First-principles data

compound; symmetry; case; functional; result
Ga₄NAs₃; Pm; bismuth dopant on an arsenic site (BiAs) (site 1 of 3), 1/12 substitution; optB86b-vdW; calculated gap between filled and empty levels 0.000 eV
Ti₂RuCoSi₂(100) surface; Pmn2₁; t_film = 7.6 Å; PBEsol; calculated band gap 0.0 eV
Mn₆Co₅Ga(010) surface; Cmmm; t_film = 6.0 Å; PBEsol; magnetic moment 1.9 μB/atom
HfIrCuAl; F-43m; vanadium dopant on a hafnium site, 1/8 substitution; PBEsol; density of states within about 0.4 eV of the Fermi level 0.559 states/eV per atom